DFT results

crystal & space group & method & remark & result \\
\hline
Ba2Ga3SnH3 & P3m1 & LAK & - & calculated LAK direct–fundamental gap difference 0.00 eV \\
double perovskite CrFeLa$_2$O$_6$ & #148 & r2SCAN+U & - & minimum VB1–VB2 splitting over states near the VBM 0.03 eV; effective hole mass m$_h$* along the direction of smallest mass 3.78 mₑ; m$_h$* along the heaviest direction 4.88 mₑ; energy separation to the next band at the valence band maximum 0.16 eV \\
NaKB$_{10}$C$_2$ & #129 & r2SCAN & - & net spin moment 0.0 Bohr magnetons per atom \\
NaAsF6 & R-3 & r2SCAN, of the electrons alone, at long wavelengths & - & birefringence δ 0.004; optical refractive index 1.380 \\
Li$_3$K$_2$Sb & #156 & r2SCAN & - & volume per atom 36 Å³/atom \\
ErOI & #129 & optB86b-vdW & 4f levels left out & calculated smallest direct band-gap energy E$_g$,dir 3.54 eV \\
CdSb$_2$S$_3$Br$_2$ & #11 & HSE06 & - & calculated smallest direct band-gap energy E$_g$,dir 1.92 eV \\
NaSbO3 & Pm-3m & a calculation of effective masses (r2SCAN on HSE06's structure, without spin-orbit coupling) & - & effective hole mass m$_h$* along the direction of smallest mass 1.67 mₑ; m$_h$* along the heaviest direction 1.67 mₑ; energy separation to the next band at the valence band maximum 0.00 eV; smallest splitting between the lowest and next conduction bands near the conduction band minimum 5.00 eV; minimum VB1–VB2 splitting over states near the VBM 0.00 eV \\
BeNbB & #187 & r2SCAN & - & phonon-limited resistivity at 300 K along the most conductive direction (r2SCAN) 14.94 uOhm cm; ratio of the largest to the smallest principal resistivity calculated with r2SCAN 1.06; r2SCAN electron-phonon resistivity at 77 K in the Ziman approximation 1.14 uOhm cm; temperature coefficient of the phonon-limited resistivity at 300 K 0.49 % per K; Drude momentum relaxation time at T = 300 K calculated with r²SCAN 84.0 fs; r2SCAN plasma frequency 1.94 eV \\
TiBeBaO$_4$ & #143 & r2SCAN+rVV10 & - & volume per atom 14 Å³/atom \\
SnHgTl$_2$S$_4$ & #121 & HSE06 & - & net spin moment 0.0 Bohr magnetons per atom \\
Zn$_3$Pd$_2$Ca & #191 & PBEsol & - & minimum eigenvalue of the electron-phonon resistivity tensor ρ$_e$-ph at 300 K 6.20 uOhm cm; ρ$_{max}$/ρ$_{min}$ over crystal directions 2.24; phonon-limited electrical resistivity at 77 K from the Ziman formula 1.79 uOhm cm; temperature coefficient of the phonon-limited resistivity at 300 K 0.35 % per K; electron mean free time in the Drude model at 300 K 13.5 fs; unscreened plasma energy ħω_p calculated with the PBEsol functional 6.07 eV \\